When a 5-atom Fe cluster on TiN(111) capped by 1 ML O occupying the N sites of the following layer (unreacted with the surface) is calculated with RPBE (remark: the same calculation in r2SCAN+rVV10 missed its lab check; a larger cell may hold a lower, longer shape; an idealized termination), the energy of the heaped or upright form less the flat-lying form is -0.13 eV.

We ran r2SCAN+rVV10 on 3-atom iron cluster on an unsupported MoS₂ monolayer with one out of 16 upper-layer S atoms missing (unreacted with the surface) (remark: this method missed its lab check; rests on an intact structure that is metastable against reacting with the surface) and found that its energy of the heaped or upright form less the flat-lying form is 0.67 eV.

We ran r2SCAN+rVV10 on a 2-atom Pd cluster on α-cristobalite SiO₂(101) at 4.9 F nm⁻² (unreacted with the surface) (remark: this method missed its lab check) and found that its energy of the heaped or upright form less the flat-lying form is 0.38 eV.

We ran r2SCAN+rVV10 on a 6-atom Zn cluster on Si(100)-(2×1):H with one H on each dimer atom (unreacted with the surface) (remark: this method missed its lab check; a lower flat form between the capping groups may have been missed; a larger cell may hold a lower, longer shape; rests on an intact structure that is metastable against reacting with the surface; the flat form isn't level) and found that its energy of the heaped or upright form less the flat-lying form is -0.55 eV.

When a 6-atom Sn cluster on the bare TiC(100) surface (unreacted with the surface) is calculated with PBEsol (remark: the same calculation in r2SCAN+rVV10 missed its lab check; a larger cell may hold a lower, longer shape), the energy of the heaped or upright form less the flat-lying form is 0.98 eV.

When monolayer MoSe₂ with an adsorbed Pt_4 cluster (unreacted with the surface) is calculated with HSE06+D3(BJ)//r2SCAN+rVV10 (remark: the same calculation in r2SCAN+rVV10 missed its lab check), the energy of the heaped or upright form less the flat-lying form is -1.41 eV.

When a 5-atom niobium nucleus on the clean monoclinic HfO₂(1̄11) surface (unreacted with the surface) is calculated with rev-vdW-DF2 (remark: the same calculation in r2SCAN+rVV10 missed its lab check), the energy of the heaped or upright form less the flat-lying form is -0.57 eV.

When a 5-atom Mn cluster on the bare RuO₂(110) surface (unreacted with the surface) is calculated with r2SCAN+rVV10 (remark: this method missed its lab check; rests on an intact structure that is metastable against reacting with the surface; the slab's magnetism may be an artefact), the energy of the heaped or upright form less the flat-lying form is 1.34 eV.